First-principles data

GaBSb2 (P-6m2, No. 187) by HSE06 => calculated band gap Eg 0.00 eV
ScBi2FeO6 (R3, No. 146), -0.5% (0001) biaxial strain by PBEsol => calculated band gap Eg 0.81 eV
PtPdTe2S2 (Pm, No. 6), +1.6% (001) biaxial strain by r²SCAN+rVV10 => calculated band gap Eg 0.00 eV
copper silver selenide (P4/nmm, No. 129), +1.5% axial strain in the [110] direction by vdW-DF-C09 => calculated band gap Eg 0.00 eV
cadmium iodide, two-dimensional (2D) nanosheet by PBE0@PBE => calculated band gap Eg 4.12 eV
CsTlBr3 (Fm-3m, No. 225) by LDA => calculated band gap Eg 0.00 eV
Pd2Co3 (R-3m, No. 166) by revPBE => calculated band gap Eg 0.00 eV
Y3NbO7 (Cmmm, No. 65) by PBE => calculated band gap Eg 2.72 eV
InGaSe2 (R3m) by GW (G0W0 from PBEsol) => calculated band gap Eg 1.05 eV
SnWO5 (Pm), +1.6% biaxial strain in the (001) plane, other dimensions held by PBEsol => calculated band gap Eg 0.58 eV
grattarolaite (Fe3PO7) (R3m), -0.75% biaxial strain in the (0001) plane by HSEsol (remark: not the ground state) => calculated band gap Eg 3.22 eV
lead selenide, two-dimensional (2D) nanosheet, in-plane uniaxial ε = +0.5%, ⊥ shortest lattice translation by r2SCAN => calculated band gap Eg 1.61 eV